First-principles data

We ran r²SCAN+U on Fe₂W₂O₉ (space group C2/c) and found that its V/N is 11.4 Å³ per atom.

When YCoZn₄ (space group R3m) is calculated with r2SCAN, the V/N is 15.4 Å³ per atom.

When Mn₂Co₃Ir (space group C2/m) (spin-unpolarized) is calculated with r2SCAN, the V/N is 10.8 Å³ per atom.

When Co₂TaO₆ (space group P4₂/mnm) is calculated with r2SCAN, the V/N is 9.7 Å³ per atom.

We ran r2SCAN on YMn₂GeC (space group Cmcm) and found that its V/N is 15.0 Å³ per atom.

We ran r2SCAN on NbInSn (space group P2₁/c) and found that its V/N is 22.5 Å³ per atom.

We ran r2SCAN on TiMo₄Ga₂ (space group P2/m) and found that its V/N is 15.2 Å³ per atom.

We ran r2SCAN on Ag2AlBO4 (space group P21/c) and found that its V/N is 11.0 Å³ per atom.